First-principles data

compound & case & theory & remark & d(Mo–Cl) at the transition state for the bond being cleaved [Å] & abs(ν_imag) at the TS, rigid slab [cm⁻¹] & net adsorbate charge at the transition state from Bader analysis [e] & change in forward activation energy on including zero-point energy [eV] \\
\hline
Mo((CH₃)₃CN)2Cl₂* → Mo((CH₃)₃CN)2Cl* + Cl* on Mo(110) with 11.4 O nm⁻² preadsorbed & A = 1.75 nm² & rev-vdW-DF2 & the layer has a lower arrangement that the search missed; the barrier may be too high, as the path starts above the reactants' lowest state; the layer rearranges into a higher form than its reference, and a lower one may exist & 3.05 & 55 & -0.81 & -0.03 \\